First-principles data

Q: What does PET-OMat-S (machine-learned potential) give for Ti$_3$Ta$_2$NbC$_6$ (C2/m)?
A: The lowest optical-branch frequency at the BZ center (negative for an imaginary mode) is 119.8 cm-1.

Q: What does PET-OMat-S (machine-learned potential) give for ordered Hf$_{0.5}$Ti$_{0.5}$Ge (Amm2)?
A: The lowest optical-branch frequency at the BZ center (negative for an imaginary mode) is 57.56 cm-1.

Q: What does PET-OMAD-S (machine-learned potential) give for TiTaSi2 (P-6m2)?
A: The lowest optical-branch frequency at the BZ center (negative for an imaginary mode) is 145.4 cm-1.

Q: What does PBE give for CaMgGe (F$\bar{4}$3m)?
A: The lowest optical-branch frequency at the BZ center (negative for an imaginary mode) is 199.0 cm-1.